According to LDA, Pt4S3Se5 [P3m1] (+1.5% shear strain between [0001] and [1-100]) has a near-Fermi-level density of states (DOS, window half-width ≈ 0.4 eV) of 0.233 states/eV per atom.

According to PBEsol, ordered SrHf$_{0.5}$Zr$_{0.5}$O$_{3}$ [I4/m, No. 87] has a density of 6.603 g/cm3, a ⟨d$_{NN}$⟩ of 2.176 Å, a cell parameter a of 5.726 Å, a lattice constant c of 8.298 Å and a mean distance between the zirconium site and the 6 closest atoms of 2.085 Å.